Relaxed structures from a DFT study of the reaction Al(CH3)2Cl* → Al(CH3)Cl* + CH3* on Al-terminated Al3Ta(110) precovered with 3.6 N(CH3)2 per nm²

They can include metastable forms and reference structures, such as a clean host or a free molecule. Learned potentials proposed many of the starting structures, and made any amorphous part.

A slab (Al66C10H30N5Ta18), relaxed in rev-vdW-DF2 with the first 48 atoms held:
129
Lattice="10.8783 0 0 -2.7196 12.8247 0 0 0 25" pbc="T T F"
Al 1.36 2.138 6
Al 4.079 2.138 6
Al 6.799 2.138 6
Al 9.518 2.138 6
Al -1.36 6.412 6
Al 1.36 6.412 6
Al 4.079 6.412 6
Al 6.799 6.412 6
Al -1.36 10.687 6
Al 1.36 10.687 6
Al 4.079 10.687 6
Al 6.799 10.687 6
Al 0 0 7.36
Ta 2.72 0 7.36
Al 5.439 0 7.36
Ta 8.159 0 7.36
Ta 0 4.275 7.36
Al 2.72 4.275 7.36
Ta 5.439 4.275 7.36
Al 8.159 4.275 7.36
Al 0 8.55 7.36
Ta 2.72 8.55 7.36
Al 5.439 8.55 7.36
Ta 8.159 8.55 7.36
Al 1.36 2.138 8.72
Al 4.079 2.138 8.72
Al 6.799 2.138 8.72
Al 9.518 2.138 8.72
Al -1.36 6.412 8.72
Al 1.36 6.412 8.72
Al 4.079 6.412 8.72
Al 6.799 6.412 8.72
Al -1.36 10.687 8.72
Al 1.36 10.687 8.72
Al 4.079 10.687 8.72
Al 6.799 10.687 8.72
Ta 0 0 10.079
Al 2.72 0 10.079
Ta 5.439 0 10.079
Al 8.159 0 10.079
Al 0 4.275 10.079
Ta 2.72 4.275 10.079
Al 5.439 4.275 10.079
Ta 8.159 4.275 10.079
Ta 0 8.55 10.079
Al 2.72 8.55 10.079
Ta 5.439 8.55 10.079
Al 8.159 8.55 10.079
Al 1.359 2.147 11.412
Al 4.09 2.138 11.412
Al 6.812 2.134 11.434
Al 9.514 2.146 11.433
Al -1.345 6.415 11.423
Al 6.777 6.424 11.422
Al -1.359 10.69 11.393
Al 1.365 10.676 11.38
Al 6.797 10.693 11.38
Al 1.367 6.415 11.498
Al 4.069 6.422 11.495
Al 4.069 10.68 11.493
Ta 8.156 8.55 12.745
Ta 5.459 12.788 12.729
Ta 0.007 4.278 12.761
Ta 5.443 4.264 12.751
Ta 2.7 8.55 12.768
Ta 0.005 12.818 12.8
Al 2.724 4.299 12.945
Al -0.005 8.536 12.892
Al 5.409 8.572 12.939
Al -0.006 0.025 13
Al 8.166 4.288 12.957
Al 2.762 12.793 13.033
Al 1.355 2.163 14.047
Al 4.098 2.151 14.041
Al -1.381 10.684 14.014
Al 1.353 10.652 13.967
Al 6.807 10.696 13.975
Al 6.811 2.145 14.14
Al 9.533 2.15 14.132
Al 6.834 6.412 14.102
Al 9.504 6.454 14.124
Al 1.317 6.448 14.399
Al 4.133 6.421 14.398
Al 4.055 10.652 14.41
N 8.182 2.186 15.619
N 5.723 6.654 15.705
N -0.251 6.798 15.725
H 8.126 0.081 15.767
N 2.724 6.041 15.769
H 5.712 8.767 15.808
H -0.075 8.915 15.756
H 8.21 4.264 15.982
H 3.495 4.061 16.063
H 5.733 4.584 16.156
H 2.809 8.109 16.247
H 1.746 4.189 16.279
H -0.349 4.754 16.253
N 3.962 10.695 16.285
C 8.17 0.955 16.426
C 2.697 4.717 16.446
C 5.982 7.906 16.429
C -0.449 8.099 16.39
H 1.861 10.438 16.386
C 8.216 3.321 16.544
H -1.521 8.286 16.59
C 5.844 5.549 16.67
C -0.443 5.739 16.731
H 7.052 7.993 16.701
H 6.029 10.928 16.685
C 2.74 7.14 16.767
C 2.723 10.683 17.033
H 7.285 0.942 17.089
H 9.078 0.89 17.055
H 7.342 3.296 17.218
H 9.125 3.281 17.17
H 6.831 5.582 17.166
H 9.433 5.816 17.193
C 5.063 10.844 17.212
H 3.602 7.048 17.443
H 1.835 7.133 17.389
H 5.391 7.954 17.357
H 0.092 8.141 17.351
H 2.842 4.833 17.532
H 5.08 5.625 17.463
H 0.299 5.813 17.546
H 2.504 11.668 17.502
H 2.74 9.932 17.853
H 5.136 9.979 17.904
H 4.949 11.738 17.858
